When GaMe3 adsorbed on Mo(110), with half a layer of O in threefold hollows (2×1) (adsorbed without dissociation, 0.89/nm²) is calculated with r2SCAN+rVV10 (remark: at best metastable, as a reacted form is lower in r2SCAN+rVV10), the sum of the net atomic Bader charges over the adsorbate is 0.11 e and the change in surface work function due to the adsorbate is -0.42 eV. We ran ωB97M-V//ωB97X-D3(BJ) on gaseous RuCpMe(CO)2 (name: dicarbonyl(cyclopentadienyl)(methyl)ruthenium) (remark: not checked against measurements) and found that its vertical ionization potential is 8.21 eV, its adiabatic ionisation potential (AIP) is 7.70 eV, its adiabatic electron affinity E_ea is 0.07 eV and its anion vertical detachment energy is 0.93 eV. When gaseous PtOF2⁻ (doublet, anion of: difluorooxoplatinum) is calculated with PBE0-D3(BJ)//ωB97X-D3(BJ), the relative electronic energy of the quartet state (doublet = 0) is 0.36 eV. When the gas-phase dissociative ionization e⁻ + AlH2 → AlH⁺ + H + 2 e⁻ is calculated with B2GP-PLYP-D3(BJ)//ωB97X-D3(BJ) (remark: not checked against measurements), the minimum energy thermochemically required for the reaction at 0 K is 10.15 eV.